1. isolated slab with 5 metal-atom layers built from bulk ferroelectric Pca21 HfO2 in the (111) orientation, biaxially strained by +1.5%, positive and negative faces capped with OH⁻ and H⁺ respectively, 1 of each per 46 Å² cell, polar axis [001]: LDA on r2SCAN+rVV10 geometries (remark: not checked against measurements; sensitive to the arrangement of H) E_vac(P+ face) − E_vac(P− face) 0.54 eV
2. AlEt3 adsorbed on bare Ru(0001), non-dissociative adsorption, θ = 0.99 nm⁻²: r2SCAN+rVV10 (remark: partly dissociated, with a bond stretched by over 18%) Bader net charge on the adsorbed molecule or its fragments 0.53 e, Δφ upon adsorption -1.06 eV
3. solid W(C3H5N)(MeCN)Cl4 (C3H5N has SMILES C=CC[N-2]), molecular crystal, space group P21, 2 formula units per primitive cell, an ordered model of a disordered crystal: rev-vdW-DF2 (remark: this method missed its lab check on differences between like compounds; a free molecule has an imaginary mode; this functional's sublimation energies depend on the pseudopotentials) electronic sublimation energy (no vibrational corrections) 138.7 kJ/mol, ΔH_sub(298 K) 134.5 kJ/mol, energy required to separate the crystal into isolated molecules frozen at their crystal geometry 141.3 kJ/mol, energy change upon gas-phase geometry optimization of a molecule extracted from the crystal -2.6 kJ/mol
4. isolated system of one neutral chlorine atom and one neutral cobalt atom, lowest electronic state found, head-on collision, vs. center-of-mass energy: scalar-relativistic LDA (remark: not checked against measurements) distance of closest approach r_0 at E = 1000 eV 0.4772 Å, distance of closest approach r_0 at E = 3000 eV 0.321 Å
5. AlF-covered Al/Ni-terminated NiAl(110), cell cross-section 0.94 nm^2: rev-vdW-DF2 (remark: lies above a mixture of thinner and denser layers in rev-vdW-DF2) φ (coverage 4.3 nm⁻²) 6.33 eV, adsorbate Bader charge, averaged over the adlayer, at 4.3 adsorbates/nm² 0.81 e, φ (coverage 6.4 nm⁻²) 4.92 eV, adsorbate Bader charge, averaged over the adlayer, at 6.4 adsorbates/nm² 0.63 e, φ (coverage 11.7 nm⁻²) 4.67 eV
6. InGaZnO4:Al (R3m, 25% substitution on the Zn site, [Al] = 3.1×10²¹ cm⁻³), crystalline, Ga and Zn in distinct layers, ordered neutral dopants, lattice constants fixed at pristine r2SCAN values, SOC neglected: TASK on r2SCAN geometries (remark: not checked against measurements) number of free electrons per dopant atom 1
7. hexagonal La2O3 [P-3m1], Ru on La's site: HSE06 d_min(Ru–O), q = -3 2.11 Å, off-centre displacement of the Ru atom at charge -3 1.31 Å
8. Re(0001) with a terrace F coverage of 8.6 nm⁻², etch step *ReF3 + *F → ReF4(g) (the Re is an adatom, and takes F from the terrace), 1.05 nm^2 surface supercell: r2SCAN+rVV10 (remark: not checked against measurements; the open-shell product is less sure) effective barrier including desorption, defined as the largest rise from any state to a later state 3.94 eV
9. amorphous Ta2O5 with 4.7 OH per nm², HfCl4 adsorbed on a full inhibitor layer of butanethiol (bound by BuSH + OH* → C4H9S* + H2O; 3.1 per nm²), less one molecule per cell,, 1.27 nm² cell: r2SCAN+rVV10 (remark: one patch of a glass that a learned potential made; the slab has a lower form) shortest Cl–H distance between the molecule and the surface (Cl in the molecule, H in the surface) 2.07 Å, closest approach of the molecule's Hf to any inhibitor S atom 2.72 Å, shortest Hf–O distance between the molecule and the surface (Hf in the molecule, O in the surface) 2.28 Å, h(Hf) of the precursor above the uppermost heavy atom of the unperturbed layer -1.7 Å, net charge of the adsorbed molecule by Bader charge analysis -0.11 e
10. amorphous Al2O3 with 7.2 OH per nm², reaction O-H* + AlMe2(OiPr) → O-AlMe(OiPr)* + CH4 (AlMe2(OiPr) = isopropoxodimethylaluminium) at a full inhibitor layer of (dimethylamino)trimethylsilane (bound by SiMe3(NMe2) + H* → SiC3H9* + C2H7N; 2.7 per nm²), less one molecule per cell,, 1.11 nm² cell, gas at 10 Pa: transition-state theory on r2SCAN+rVV10 (remark: not checked against measurements; one patch of a glass that a learned potential made; the slab has a lower form; with estimated vibrations) log10(ν / s⁻¹) of the reaction out of the adsorbed state at 250 °C 13.9, log10 of the rate constant from the adsorbed state in s⁻¹ at 250 °C 7.8
11. a 3-atom Pd cluster on bare β-Mo2N(001), lowest form found, unreacted with the surface: RPBE (remark: the same calculation in r2SCAN+rVV10 missed its lab check; this method wrongly makes the bulk metal magnetic) ΔE per atom relative to bulk metal 0.01 eV
12. low-density a-InGaZnO4 model with ρ = 4.75 g·cm⁻³, Ga atom (with a share of the trapped electrons; neighbours O at 1.82, 1.91 and 2.03 Å; nearest metal Zn at 2.49 Å; 2.35 Å from the defect) at an O vacancy (charge 0; the missing O was bonded to 2 Ga and 1 Zn; nearest metals Ga at 2.1 Å, Ga at 2.4 Å, Zn at 2.6 Å, In at 3.6 Å and In at 3.6 Å): HSE06 ΔSCF on r2SCAN geometries (remark: not checked against measurements; a learned potential made the glass) Ga 2p XPS binding energy shift vs. the mean over Ga atoms in the defect-free film -0.07 eV